Task: estimate the r2SCAN meta-GGA result for In2Al3As4Bi (space group R3m) (remark: doubtful: two programs disagree under PBEsol).
Answer: c-axis lattice thermal conductivity at 300 K 6.234 W m-1 K-1

Q: What does AM05 give for Ta4Nb3 (space group P6/mmm) (-2.4% biaxial strain in the (0001) plane)?
A: The atomic volume is 18 Å³/atom.

Q: What does r2SCAN meta-GGA give for ordered Zr0.75Ti0.25Se2 (space group Cm) (remark: doubtful: the cell and its end members may not have kept one structure)?
A: The ΔH_mix relative to ZrSe2 (P21/m) and TiSe2 (P21/m) is 15.18 meV atom⁻¹.

Q: What does MACE-MPA-0 (machine-learned potential) give for NaTl3Br4 (space group Cmmm)?
A: The enthalpy of formation is -1.2 eV atom⁻¹.